Computed values

With r²SCAN+rVV10, we obtain for a W atom (bonded to 6 C) of intact adsorbed W(CO)6 on bare AlN(10-10) surface (adsorption density 1.08 nm⁻²) (remark: at best metastable, as a reacted form is lower; a bond of the surface opens) a shortest bond length W-C of 1.95 Å, a longest bond length W-C of 2.22 Å and a height above the adsorbate-free surface's top heavy atom of 3.0 Å.